Calculated properties

| Compound | Case | Method | Remark | d(Si–Cl) [Å] | Lower end of the Si–Si bond-length range [Å] | Largest bond length d(Si–Si) [Å] | Si–C(ads) bond length [Å] |
|---|---|---|---|---|---|---|---|
| chlorine-passivated Si(100)-2×1 surface with a single Cl on every dimer atom | surface Si atom (bonded to Cl and 2 Si, and to C of the adsorbate; 1.8 Å below the adsorbate-free surface's top heavy atom) beside reacted butanal (inserted into a surface Si-Si bond), coverage 0.85 per nm² | r²SCAN+rVV10 | other products may be lower | 2.05 | 2.33 | 2.37 | 1.89 |